Calculated properties

According to PET-MAD-S 1.6 (machine-learned potential), HfIrSi5 in P4/mmm has a softest optical mode frequency at q = 0 (negative if unstable) of -146.0 cm⁻¹. At the MACE-MPA-0 (machine-learned potential) level, FeNiCu2 in I-4m2, tetragonal shows a softest optical mode frequency at q = 0 (negative if unstable) of 164.2 cm⁻¹. As measured, Sb2Te3 (trigonal, R-3m) has a refractive index of 9. At the DFT-PBEsol level, Sb2Te3 in I4_1md, tetragonal shows a softest optical mode frequency at q = 0 (negative if unstable) of -47.34 cm⁻¹, a spectral reflectance at 589 nm of 59.53 %, a n(589 nm) of 4.541, an imaginary refractive index (589 nm) of 3.766, a n(193 nm) of 0.993 and an imaginary refractive index (193 nm) of 1.793. At the rVV10 level, TaWS2Se2 in P-3m1, trigonal shows a softest optical mode frequency at q = 0 (negative if unstable) of 13.62 cm⁻¹.